Relaxed structures from a DFT study of interstitial H at the threading screw (c-type) dislocation in AlN (P63mc)

They can include metastable forms and reference structures, such as a clean host or a free molecule. Learned potentials proposed many of the starting structures, and made any amorphous part.

The defect in the dipole's cell (Al336HN336, charge +1), relaxed in r2SCAN:
673
Lattice="17.0646 -18.8737 2.4891 20.2065 18.8737 -2.4891 0 0 9.9566" pbc="T T T"
N 26.643 11.686 -1.421
N 17.38 11.663 -1.339
N 15.846 14.314 -1.34
N 20.458 11.692 -1.213
N 23.55 11.698 -1.241
N 18.906 14.405 -1.119
N 22.003 14.406 -1.063
Al 14.229 9.875 -1.022
Al 26.67 9.887 -0.873
Al 15.8 7.213 -0.822
Al 17.354 9.873 -0.769
Al 15.802 12.525 -0.837
N 20.441 17.112 -0.822
Al 25.108 7.206 -0.736
Al 20.452 9.888 -0.656
Al 23.557 9.896 -0.691
Al 25.117 12.584 -0.681
Al 17.346 4.498 -0.55
Al 18.9 7.185 -0.644
Al 22.004 7.194 -0.614
Al 18.9 12.583 -0.635
Al 22.006 12.588 -0.583
Al 20.45 4.496 -0.454
Al 23.561 4.503 -0.498
Al 17.34 15.275 -0.545
Al 20.451 15.281 -0.41
Al 18.903 1.807 -0.219
Al 22.011 1.809 -0.199
N 31.064 1.773 -0.079
N 4.909 4.511 -0.117
Al 1.791 0.889 0.068
Al 4.891 0.887 0.077
Al 35.94 0.885 0.102
N 7.977 4.616 0.091
Al 14.124 -0.925 0.202
Al 23.526 -0.877 0.153
Al 7.935 0.929 0.242
Al 32.724 0.921 0.191
N 9.331 2.074 0.167
N 32.795 4.487 0.183
Al 26.572 -0.919 0.375
N 9.596 7.207 0.403
Al 15.771 -3.581 0.498
Al 6.449 3.597 0.473
N 11.068 -4.5 0.597
Al 25.075 -3.592 0.564
N 11.157 4.5 0.587
N 11.154 9.891 0.551
N 29.761 -4.505 0.699
Al 29.685 -1.517 0.749
Al 11.06 1.497 0.67
N 29.68 4.492 0.679
Al 12.669 -3.529 0.823
Al 7.976 6.348 0.806
N 12.708 7.198 0.761
Al 26.603 -6.341 0.914
Al 31.278 3.504 0.865
Al 9.444 3.769 0.878
N 28.183 7.195 0.886
N 14.257 9.889 0.879
N 7.977 -4.483 1.05
Al 28.069 -3.746 1.014
N 31.471 -1.97 1.038
N 12.873 1.956 1.039
N 26.631 9.881 1.026
N 14.281 4.547 1.099
N 15.816 7.202 1.078
N 17.363 9.887 1.13
N 15.813 12.576 1.058
Al 11.132 -6.282 1.176
N 9.561 -1.734 1.214
N 26.603 4.508 1.153
Al 11.115 6.297 1.168
N 25.073 7.199 1.159
N 20.449 9.894 1.245
N 23.537 9.901 1.209
N 25.09 12.599 1.221
Al 9.573 -8.986 1.317
Al 29.735 -6.317 1.281
N 4.898 -4.472 1.337
N 17.347 4.467 1.349
Al 29.777 6.285 1.278
N 18.901 7.176 1.256
N 21.991 7.186 1.288
Al 12.671 8.988 1.321
N 18.905 12.604 1.265
N 21.996 12.605 1.317
N 28.115 1.801 1.397
N 20.443 4.47 1.448
N 23.537 4.48 1.404
N 17.356 15.312 1.352
Al 8.017 -6.295 1.547
Al 9.565 -3.615 1.505
N 6.426 -1.771 1.518
Al 28.221 8.99 1.467
Al 14.227 11.671 1.473
N 20.45 15.306 1.489
Al 31.337 -3.693 1.594
N 34.387 -1.742 1.586
N 15.772 1.743 1.584
N 25.06 1.778 1.613
Al 12.702 3.675 1.559
Al 14.235 6.336 1.577
Al 15.789 8.994 1.621
N 3.344 -1.766 1.653
N 18.884 1.765 1.682
N 21.988 1.769 1.703
Al 28.184 3.689 1.659
Al 26.65 6.325 1.655
Al 25.101 8.996 1.722
Al 17.35 11.67 1.74
Al 26.652 11.658 1.662
Al 15.803 14.345 1.722
Al 17.334 6.289 1.816
Al 18.896 8.98 1.799
Al 21.999 8.992 1.836
Al 23.553 11.69 1.837
Al 6.467 -3.605 1.907
Al 15.772 3.601 1.919
Al 20.443 6.29 1.92
Al 23.548 6.302 1.875
Al 20.449 11.686 1.864
N 17.31 -0.933 2
N 20.435 -0.925 2.001
N 1.788 0.929 1.968
N 4.894 0.934 1.982
N 35.934 0.937 1.996
Al 25.095 3.622 1.996
Al 18.893 14.38 1.958
Al 22.002 14.382 2.014
Al 3.356 -3.596 2.062
N 14.101 -0.979 2.122
N 23.546 -0.926 2.058
N 7.94 0.943 2.107
N 32.715 1.003 2.116
Al 18.882 3.597 2.085
Al 21.99 3.603 2.109
Al 7.881 -0.884 2.215
N 26.605 -0.925 2.238
Al 32.78 -0.916 2.189
Al 10.672 -0.72 2.198
Al 29.338 0.77 2.222
Al 14.137 0.942 2.19
N 18.859 -14.374 2.316
N 18.878 -3.611 2.271
N 21.996 -3.608 2.301
Al 4.889 -0.907 2.323
Al 35.951 -0.903 2.341
Al 17.317 0.907 2.345
Al 26.512 0.909 2.343
Al 20.446 17.072 2.254
N 15.729 -14.375 2.401
N 20.434 -6.292 2.449
N 15.757 -3.619 2.393
Al 1.794 -0.904 2.355
Al 20.429 0.909 2.388
Al 23.521 0.917 2.397
N 10.97 0.997 2.431
N 6.468 3.624 2.378
N 17.309 -11.688 2.503
N 20.423 -11.676 2.479
N 18.873 -8.988 2.518
N 17.321 -6.3 2.494
N 25.11 -3.609 2.469
N 29.601 -0.95 2.466
N 23.522 -11.642 2.604
N 15.763 -9.004 2.627
N 21.983 -8.973 2.558
N 23.552 -6.294 2.556
N 14.188 -11.684 2.678
N 25.103 -8.985 2.745
N 14.209 -6.34 2.689
N 12.64 -3.682 2.728
Al 15.745 -1.77 2.733
Al 18.874 -1.782 2.678
Al 21.984 -1.78 2.708
Al 3.347 1.785 2.658
Al 34.388 1.781 2.74
N 9.549 3.697 2.737
N 8.021 6.328 2.706
Al 20.415 -15.292 2.841
N 26.658 -6.3 2.816
Al 6.43 1.788 2.765
N 31.276 3.701 2.762
Al 17.307 -15.291 2.853
N 12.639 -8.993 2.88
Al 20.432 -4.477 2.928
N 28.193 -3.625 2.9
Al 25.076 -1.778 2.854
Al 14.195 -15.294 3.012
Al 18.872 -12.595 3.022
N 11.066 -11.681 2.986
Al 17.33 -4.48 2.972
Al 23.534 -4.479 3.027
Al 9.488 1.85 3.039
Al 4.903 4.488 2.958
Al 15.767 -12.596 3.119
Al 21.967 -12.585 3.074
Al 17.331 -9.898 3.138
Al 20.426 -9.886 3.107
Al 18.882 -7.184 3.074
Al 21.977 -7.175 3.109
N 11.084 -6.3 3.076
N 11.156 6.275 3.069
Al 23.514 -9.868 3.227
N 9.532 -8.987 3.214
Al 15.79 -7.206 3.192
N 29.778 -6.284 3.178
Al 14.244 -4.539 3.176
Al 28.19 -1.783 3.202
Al 7.973 4.522 3.223
Al 32.887 4.546 3.226
N 29.733 6.31 3.179
N 12.707 8.968 3.221
Al 14.226 -9.893 3.316
Al 25.074 -7.191 3.295
Al 26.606 -4.502 3.331
Al 12.729 -1.959 3.315
Al 31.392 1.985 3.338
Al 12.659 -12.593 3.36
N 7.956 -6.327 3.447
N 9.423 -3.722 3.375
N 28.19 8.997 3.367
N 14.266 11.661 3.371
Al 26.63 -9.881 3.481
Al 12.679 -7.2 3.473
N 31.334 -3.57 3.492
N 12.67 3.52 3.456
N 28.069 3.761 3.509
N 14.249 6.267 3.471
Al 9.562 7.188 3.474
N 15.811 8.968 3.519
Al 11.121 -9.894 3.617
Al 28.185 -7.194 3.599
N 26.602 6.347 3.554
N 25.077 9.004 3.622
Al 11.12 9.877 3.631
N 17.377 11.662 3.636
N 26.633 11.676 3.563
N 15.854 14.338 3.607
Al 11.101 -4.51 3.662
Al 11.071 4.492 3.684
N 17.351 6.263 3.715
N 18.91 8.967 3.698
N 21.997 8.985 3.737
N 23.546 11.704 3.738
Al 9.567 -7.204 3.833
Al 29.726 -4.51 3.774
N 6.426 -3.573 3.816
N 10.965 -1.375 3.795
N 29.621 1.413 3.82
N 15.789 3.558 3.809
Al 29.76 4.532 3.763
N 20.448 6.269 3.82
N 23.535 6.282 3.777
N 20.457 11.69 3.765
N 25.076 3.584 3.904
Al 12.661 7.181 3.851
N 18.911 14.396 3.861
N 22.006 14.408 3.916
N 3.337 -3.569 3.962
N 18.89 3.569 3.983
N 21.987 3.572 4.009
Al 28.216 7.215 3.956
Al 14.227 9.866 3.959
N 7.903 -0.866 4.062
N 32.828 -0.843 4.105
N 14.129 0.864 4.105
Al 26.66 9.886 4.109
Al 15.804 12.537 4.128
Al 7.966 -4.59 4.165
Al 9.287 -2.052 4.2
N 4.878 -0.874 4.222
N 35.96 -0.869 4.236
N 17.316 0.874 4.237
N 26.563 0.885 4.193
Al 14.197 4.48 4.152
Al 15.777 7.18 4.156
Al 25.084 7.233 4.246
Al 17.345 9.866 4.207
N 20.457 17.109 4.155
Al 31.328 -1.883 4.318
N 1.792 -0.875 4.254
N 20.436 0.88 4.286
N 23.533 0.882 4.298
Al 12.46 1.761 4.261
Al 27.951 2.078 4.298
Al 26.6 4.618 4.272
Al 18.887 7.181 4.333
Al 20.446 9.887 4.322
Al 23.548 9.905 4.289
Al 18.9 12.577 4.344
Al 25.116 12.588 4.298
Al 4.899 -4.498 4.415
Al 17.315 4.487 4.425
Al 21.991 7.197 4.366
Al 22.004 12.591 4.396
Al 17.349 15.265 4.436
Al 20.433 4.495 4.524
Al 23.536 4.51 4.482
N 15.814 -1.825 4.629
N 18.907 -1.809 4.577
N 22.03 -1.806 4.61
Al 34.389 -1.8 4.632
N 3.379 1.813 4.559
Al 15.71 1.798 4.604
N 34.471 1.841 4.63
Al 20.456 15.279 4.568
N 20.421 -15.258 4.742
Al 3.344 -1.804 4.737
Al 6.43 -1.805 4.654
N 6.516 1.811 4.666
Al 25.069 1.828 4.749
N 17.304 -15.256 4.752
N 20.456 -4.493 4.829
N 25.191 -1.799 4.759
Al 18.866 1.804 4.752
Al 21.98 1.811 4.787
N 14.183 -15.244 4.905
N 18.875 -12.574 4.922
N 17.341 -4.505 4.872
N 23.584 -4.489 4.932
N 9.698 1.856 4.896
N 4.937 4.502 4.861
N 15.758 -12.57 5.018
N 21.985 -12.566 4.975
N 17.33 -9.893 5.038
N 20.439 -9.879 5.008
N 18.891 -7.191 4.975
N 22.004 -7.18 5.011
Al 1.822 0.889 5.047
N 23.546 -9.869 5.127
N 15.792 -7.225 5.09
N 14.271 -4.613 5.072
N 12.915 -2.073 5.149
Al 17.355 -0.884 5.072
Al 20.454 -0.883 5.078
Al 23.573 -0.874 5.135
Al 4.933 0.884 5.066
Al 36.007 0.893 5.072
N 31.614 2.13 5.145
N 8.056 4.515 5.113
N 32.914 4.638 5.124
Al 17.305 -17.086 5.153
N 12.647 -12.531 5.25
N 14.21 -9.874 5.214
N 25.118 -7.191 5.193
N 26.702 -4.494 5.221
N 28.476 -1.743 5.179
Al 14.31 -0.929 5.227
Al 8.127 0.923 5.171
Al 18.896 -3.578 5.35
Al 26.744 -0.863 5.299
Al 32.984 0.964 5.254
Al 18.869 -14.392 5.393
N 26.666 -9.889 5.379
N 12.65 -7.202 5.375
Al 22.001 -3.576 5.379
N 9.609 7.192 5.372
Al 15.767 -14.39 5.48
N 11.09 -9.882 5.517
N 28.231 -7.207 5.496
Al 20.439 -6.275 5.528
Al 15.797 -3.596 5.459
Al 6.475 3.58 5.467
N 11.154 9.876 5.53
Al 17.331 -11.694 5.581
Al 20.425 -11.685 5.556
Al 18.884 -8.984 5.595
Al 21.978 -8.973 5.638
Al 17.344 -6.285 5.568
Al 23.541 -6.275 5.636
N 11.089 -4.498 5.562
Al 25.108 -3.572 5.565
Al 11.184 -1.5 5.648
Al 29.912 1.517 5.629
N 11.179 4.496 5.578
Al 23.512 -11.669 5.691
Al 15.797 -9.001 5.706
N 9.537 -7.195 5.734
N 29.811 -4.532 5.664
N 29.748 4.521 5.656
N 12.704 7.183 5.748
Al 14.233 -11.67 5.751
Al 25.082 -8.986 5.822
Al 14.27 -6.347 5.782
Al 9.578 3.525 5.8
Al 8.015 6.291 5.777
Al 26.643 -6.295 5.887
Al 12.802 -3.77 5.857
Al 28.226 -3.575 5.92
Al 31.462 3.788 5.918
N 28.187 7.213 5.857
N 14.259 9.87 5.857
Al 12.68 -8.99 5.957
N 9.373 -1.956 6.012
N 14.269 4.479 6.035
N 26.642 9.905 6.009
N 15.839 12.531 6.026
Al 11.126 -11.67 6.072
Al 11.13 -6.297 6.141
N 7.964 -4.546 6.069
N 28.099 1.963 6.118
N 15.811 7.179 6.051
N 25.077 7.216 6.145
N 17.368 9.866 6.105
N 31.377 -1.883 6.192
N 12.685 1.731 6.2
N 26.615 4.559 6.172
Al 11.112 6.277 6.158
Al 29.783 6.316 6.249
N 18.904 7.171 6.233
N 20.453 9.892 6.223
N 23.541 9.909 6.189
N 18.912 12.596 6.245
N 25.101 12.612 6.197
Al 9.574 -8.984 6.292
Al 29.738 -6.318 6.267
N 4.898 -4.465 6.315
N 17.348 4.47 6.328
N 21.995 7.185 6.267
Al 12.672 8.974 6.3
N 22.002 12.608 6.296
N 17.364 15.297 6.344
N 20.451 4.469 6.426
N 23.548 4.475 6.382
Al 28.228 9.006 6.446
Al 14.238 11.652 6.443
Al 8.01 -6.335 6.549
Al 9.542 -3.676 6.533
N 34.428 -1.773 6.531
N 15.822 1.771 6.508
Al 12.68 3.611 6.489
Al 14.23 6.29 6.531
N 20.46 15.306 6.467
Al 31.331 -3.711 6.557
N 3.361 -1.762 6.639
N 6.474 -1.742 6.55
Al 29.837 -1.023 6.605
N 25.141 1.758 6.645
Al 28.202 3.692 6.612
Al 15.789 8.976 6.594
Al 26.675 11.693 6.64
N 18.904 1.767 6.654
N 22.015 1.768 6.687
Al 26.658 6.356 6.652
Al 25.107 9.013 6.704
Al 17.364 11.645 6.718
Al 15.84 14.273 6.716
Al 17.337 6.288 6.794
Al 18.902 8.973 6.777
Al 22.005 8.993 6.815
Al 20.457 11.683 6.843
Al 23.563 11.698 6.815
Al 6.473 -3.599 6.886
N 1.82 0.93 6.948
Al 15.779 3.604 6.896
Al 20.448 6.289 6.899
Al 23.555 6.302 6.853
Al 18.907 14.374 6.937
Al 3.36 -3.593 7.045
N 17.355 -0.932 6.978
N 20.462 -0.924 6.979
N 23.584 -0.925 7.028
N 4.941 0.935 6.962
N 35.994 0.936 6.975
Al 25.117 3.621 6.976
Al 22.014 14.385 6.992
N 17.336 -17.054 7.05
N 14.306 -0.944 7.093
N 32.978 0.938 7.099
N 8.149 0.98 7.092
Al 18.891 3.598 7.06
Al 22.002 3.602 7.091
Al 8.107 -0.942 7.16
N 26.773 -0.946 7.205
Al 32.914 -0.891 7.185
Al 11.577 0.712 7.182
N 30.127 0.657 7.158
Al 14.366 0.882 7.202
Al 20.462 17.073 7.233
N 18.881 -14.371 7.294
N 18.895 -3.61 7.25
N 22.01 -3.608 7.278
Al 1.81 -0.904 7.335
Al 4.927 -0.905 7.306
Al 35.974 -0.904 7.316
Al 17.357 0.909 7.319
Al 26.786 0.991 7.268
N 15.77 -14.357 7.379
N 20.443 -6.294 7.428
N 15.78 -3.621 7.365
N 11.274 -1.004 7.413
Al 20.453 0.91 7.365
Al 23.573 0.918 7.373
N 6.49 3.62 7.363
N 17.325 -11.679 7.481
N 20.437 -11.679 7.458
N 18.883 -8.987 7.497
N 21.993 -8.982 7.538
N 17.332 -6.3 7.47
N 23.558 -6.294 7.536
N 25.129 -3.604 7.459
N 23.547 -11.674 7.587
N 15.776 -8.988 7.606
Al 3.375 1.786 7.634
N 14.223 -11.635 7.652
N 25.107 -8.998 7.719
N 14.226 -6.324 7.682
N 12.698 -3.697 7.717
Al 18.901 -1.781 7.659
Al 22.006 -1.779 7.683
Al 6.503 1.77 7.7
N 9.607 3.68 7.706
N 8.035 6.337 7.669
Al 17.332 -15.288 7.833
Al 20.435 -15.293 7.819
N 26.663 -6.33 7.778
N 28.236 -3.671 7.812
Al 15.817 -1.786 7.754
Al 25.12 -1.755 7.797
Al 34.463 1.786 7.763
N 31.311 3.617 7.775
N 12.646 -8.977 7.858
Al 17.345 -4.484 7.948
Al 20.443 -4.478 7.906
Al 4.915 4.48 7.94
Al 14.237 -15.265 7.974
Al 18.883 -12.593 8.001
N 11.088 -11.654 7.976
N 11.089 -6.274 8.042
Al 23.543 -4.477 8.009
Al 12.758 -1.853 8.024
Al 31.354 1.729 7.969
Al 15.784 -12.58 8.094
Al 21.98 -12.594 8.056
Al 17.339 -9.892 8.118
Al 20.433 -9.889 8.086
Al 18.889 -7.184 8.053
Al 21.984 -7.18 8.087
N 11.16 6.297 8.06
N 29.734 6.266 8.15
Al 23.525 -9.888 8.203
N 9.537 -8.964 8.193
Al 15.803 -7.197 8.179
N 29.776 -6.318 8.168
Al 14.274 -4.522 8.204
Al 8.001 4.535 8.152
Al 32.894 4.486 8.25
N 12.709 8.98 8.199
Al 14.241 -9.865 8.298
Al 25.076 -7.204 8.267
Al 26.624 -4.538 8.263
Al 9.519 1.956 8.291
N 28.195 8.981 8.346
N 14.264 11.668 8.343
Al 12.712 -12.516 8.353
Al 12.683 -7.186 8.447
N 7.996 -6.267 8.444
N 31.406 -3.743 8.433
N 9.575 -3.521 8.43
Al 28.068 -1.944 8.373
N 12.823 3.719 8.359
N 14.29 6.324 8.432
Al 26.631 -9.897 8.457
N 28.185 3.53 8.523
N 26.641 6.29 8.546
Al 9.564 7.192 8.457
N 15.82 8.988 8.495
Al 11.126 -9.871 8.599
Al 28.181 -7.213 8.582
H 29.993 -0.303 8.58
Al 11.144 4.506 8.644
N 25.092 8.99 8.601
Al 11.119 9.875 8.609
Al 11.173 -4.493 8.66
N 29.869 -1.323 8.676
Al 29.809 4.481 8.741
N 17.364 6.273 8.697
N 18.916 8.97 8.678
N 22.003 8.983 8.715
Al 9.584 -7.181 8.824
Al 29.749 -4.544 8.75
N 6.456 -3.557 8.778
N 11.283 1.371 8.777
N 15.821 3.572 8.806
N 20.458 6.27 8.798
N 23.548 6.274 8.751
Al 12.678 7.197 8.817
N 3.354 -3.567 8.943
N 25.099 3.571 8.869
Al 28.232 7.195 8.946
N 32.929 -0.868 9.049
N 14.347 0.865 9.049
N 18.911 3.57 8.959
N 22.006 3.572 8.989
Al 8.046 -4.481 9.124
N 8.115 -0.862 9.075
Al 31.561 -2.052 9.169
Al 9.779 -1.763 9.231
N 1.809 -0.875 9.234
N 4.93 -0.872 9.199
N 35.979 -0.872 9.216
N 17.372 0.875 9.218
N 26.746 0.877 9.19
Al 12.961 2.049 9.183
Al 26.666 4.523 9.225
Al 14.279 4.587 9.151
N 20.462 0.879 9.263
N 23.573 0.876 9.266
Al 4.928 -4.485 9.391
N 3.343 1.814 9.533
Al 28.241 1.911 9.5
Al 6.532 -1.797 9.571
N 18.877 -1.808 9.56
N 21.995 -1.808 9.583
Al 34.425 -1.799 9.639
N 6.435 1.827 9.596
Al 15.817 1.805 9.645
N 17.319 -15.256 9.734
N 20.435 -15.258 9.719
Al 3.376 -1.8 9.708
N 15.737 -1.81 9.656
N 25.089 -1.812 9.695
Al 25.142 1.815 9.666
N 34.339 1.808 9.668
N 20.437 -4.494 9.807
N 14.206 -15.252 9.879
N 18.876 -12.572 9.901
N 17.314 -4.498 9.851
N 23.551 -4.502 9.908
N 12.556 -1.858 9.881
N 15.759 -12.567 9.995
N 21.988 -12.573 9.956
N 17.321 -9.885 10.018
N 20.433 -9.88 9.986
N 18.878 -7.188 9.954
N 21.991 -7.185 9.987
Al 17.335 -17.087 10.136
N 23.538 -9.878 10.101
N 15.765 -7.199 10.077
N 14.193 -4.517 10.095
Al 17.317 -0.882 10.061
Al 20.431 -0.883 10.057
N 14.202 -9.88 10.198
N 25.092 -7.221 10.167
N 26.62 -4.597 10.162
N 27.982 -2.058 10.202
N 12.649 -12.571 10.253
N 12.635 -7.197 10.345
Al 18.877 -3.578 10.328
Al 18.878 -14.391 10.372
N 26.663 -9.89 10.359
Al 21.981 -3.577 10.357
Al 15.774 -14.386 10.454
Al 20.426 -11.687 10.535
N 11.087 -9.891 10.497
N 28.217 -7.21 10.483
Al 20.429 -6.275 10.505
Al 17.329 -11.69 10.559
Al 18.879 -8.982 10.575
Al 21.973 -8.977 10.614
Al 17.33 -6.279 10.552
Al 23.527 -6.285 10.611
Al 14.231 -11.681 10.738
Al 23.516 -11.674 10.661
Al 15.783 -8.989 10.687
N 9.54 -7.191 10.721
Al 25.07 -9.001 10.8
Al 14.228 -6.295 10.755
Al 12.674 -8.986 10.937
Al 11.122 -11.687 11.047
N 17.287 -17.061 12.037
